First-principles data

the Boltzmann equation for a metal (on r²SCAN's electron-phonon coupling, with PBEsol's spin-orbit correction) run on TiTa6W5 [Immm, #71] finished: electron mean free path λ at 300 K (r2SCAN, with any SOC correction) = 6.4 nm, phonon contribution to the electrical resistivity at 300 K at the r2SCAN level, with any spin-orbit coupling (SOC) correction included = 15.15 μΩ cm, r2SCAN resistivity of a square wire of width 8 nm at 300 K, including any spin-orbit correction = 18.2 μΩ cm, Drude momentum relaxation time of electrons at 300 K in r2SCAN, with any spin-orbit coupling correction included = 10.6 fs, resistivity anisotropy ρ_max/ρ_min = 1.51, phonon-limited resistivity along the most conductive direction at 300 K = 11.79 μΩ cm
phonons alone in r²SCAN, at 300 K run on B2 MgAg [Pm-3m, #221] finished: electron mean free path λ at 300 K (r2SCAN, with any SOC correction) = 26.0 nm, phonon contribution to the electrical resistivity at 300 K at the r2SCAN level, with any spin-orbit coupling (SOC) correction included = 3.73 μΩ cm
the Boltzmann equation for a metal (on r²SCAN's electron-phonon coupling, with PBEsol's spin-orbit correction) run on Y4ThN5 [I4/m, #87] finished: electron mean free path λ at 300 K (r2SCAN, with any SOC correction) = 13.6 nm, phonon contribution to the electrical resistivity at 300 K = 18.02 μΩ cm, r2SCAN resistivity of a square wire of width 8 nm at 300 K, including any spin-orbit correction = 40.3 μΩ cm, Drude momentum relaxation time of electrons at 300 K in r2SCAN, with any spin-orbit coupling correction included = 16.4 fs, resistivity anisotropy ρ_max/ρ_min (r2SCAN, with any spin-orbit correction) = 1.03, minimum over directions of the phonon-limited resistivity ρ at 300 K (r2SCAN, with SOC correction if any) = 17.63 μΩ cm
phonons alone in r²SCAN, at 300 K run on Nb3Mo [Fm-3m] finished: electron mean free path λ at 300 K (r2SCAN, with any SOC correction) = 4.9 nm, phonon contribution to the electrical resistivity at 300 K = 11.61 μΩ cm
phonons alone in r²SCAN, at 300 K run on SrZn5 [P6/mmm, #191] finished: electron mean free path λ at 300 K (r2SCAN, with any SOC correction) = 8.8 nm, phonon contribution to the electrical resistivity at 300 K at the r2SCAN level, with any spin-orbit coupling (SOC) correction included = 15.17 μΩ cm
phonons alone in r²SCAN, at 300 K run on 3R-CaGe2 [R-3m] finished: electron mean free path λ at 300 K (r2SCAN, with any SOC correction) = 15.8 nm, phonon contribution to the electrical resistivity at 300 K at the r2SCAN level, with any spin-orbit coupling (SOC) correction included = 51.93 μΩ cm
phonons alone in r²SCAN, at 300 K run on Ca2Ni6As5 [I4/mmm, #139] finished: electron mean free path λ at 300 K (r2SCAN, with any SOC correction) = 3.5 nm, phonon contribution to the electrical resistivity at 300 K at the r2SCAN level, with any spin-orbit coupling (SOC) correction included = 41.17 μΩ cm
the Boltzmann equation for a metal (on r²SCAN's electron-phonon coupling, with PBEsol's spin-orbit correction) run on Hf4C3N [R-3m, #166] finished: electron mean free path λ at 300 K (r2SCAN, with any SOC correction) = 16.1 nm, phonon contribution to the electrical resistivity at 300 K = 13.52 μΩ cm, r2SCAN resistivity of a square wire of width 8 nm at 300 K, including any spin-orbit correction = 32.4 μΩ cm, Drude momentum relaxation time of electrons at 300 K in r2SCAN, with any spin-orbit coupling correction included = 16.6 fs, resistivity anisotropy ρ_max/ρ_min (r2SCAN, with any spin-orbit correction) = 1.95, minimum over directions of the phonon-limited resistivity ρ at 300 K (r2SCAN, with SOC correction if any) = 11.33 μΩ cm
phonons alone in r²SCAN, at 300 K run on NiZn4 [I4/m, #87] finished: electron mean free path λ at 300 K (r2SCAN, with any SOC correction) = 16.7 nm, phonon contribution to the electrical resistivity at 300 K = 7.82 μΩ cm
the Boltzmann equation for a metal (on r²SCAN's electron-phonon coupling, with PBEsol's spin-orbit correction) run on Sc3SbTe2 [Immm, #71] finished: electron mean free path λ at 300 K (r2SCAN, with any SOC correction) = 4.8 nm, phonon contribution to the electrical resistivity at 300 K at the r2SCAN level, with any spin-orbit coupling (SOC) correction included = 33.39 μΩ cm, r2SCAN resistivity of a square wire of width 8 nm at 300 K, including any spin-orbit correction = 38.3 μΩ cm, Drude momentum relaxation time of electrons at 300 K in r2SCAN, with any spin-orbit coupling correction included = 8.7 fs, resistivity anisotropy ρ_max/ρ_min = 1.43, phonon-limited resistivity along the most conductive direction at 300 K = 28.90 μΩ cm
the Boltzmann equation for a metal (on r²SCAN's electron-phonon coupling, with PBEsol's spin-orbit correction) run on NbW3 [Fm-3m, #225] finished: electron mean free path λ at 300 K (r2SCAN, with any SOC correction) = 21.3 nm, phonon contribution to the electrical resistivity at 300 K at the r2SCAN level, with any spin-orbit coupling (SOC) correction included = 5.14 μΩ cm, r2SCAN resistivity of a square wire of width 8 nm at 300 K, including any spin-orbit correction = 19.1 μΩ cm, Drude momentum relaxation time of electrons at 300 K in r2SCAN, with any spin-orbit coupling correction included = 20.7 fs, resistivity anisotropy ρ_max/ρ_min (r2SCAN, with any spin-orbit correction) = 1.00, minimum over directions of the phonon-limited resistivity ρ at 300 K (r2SCAN, with SOC correction if any) = 5.14 μΩ cm
phonons alone in r²SCAN, at 300 K run on CaZnAl3 [I4mm, #107] finished: electron mean free path λ at 300 K (r2SCAN, with any SOC correction) = 21.4 nm, phonon contribution to the electrical resistivity at 300 K at the r2SCAN level, with any spin-orbit coupling (SOC) correction included = 10.60 μΩ cm